| formula | case | method | remark | axial hyperfine parameter b of ⁹¹Zr (defined by A∥ = a + 2b) [MHz] |
|---|---|---|---|---|
| monoclinic zirconium(IV) oxide | Si incorporated on the Zr sublattice paired with Al incorporated on the Zr sublattice, charge 0, spin 1/2, about C1 symmetry, nucleus: Zr with 7 O at 2.07 to 2.22 Å, 2.22 Å from the atom with the most spin | r2SCAN on HSE06 geometries | a lower, rearranged state exists; the isotropic part lacks core polarization; in a test radical the isotropic part was over 25% off the all-electron value | 0.68 |